Simulation summary

We ran PBEsol on the open step along [11-2] on the (111) surface of Ir (space group Fm-3m) (unreconstructed, one layer high, from the vicinal (465) surface with terraces 13.6 Å wide) and found that its relaxation-induced lowering of the step energy E_step per repeat unit along the edge is 313 meV, its number of extra broken bonds per step period relative to the terraces (3.25 Å cutoff) is 4, its period along the step edge is 4.70 Å and its ledge height is 2.21 Å.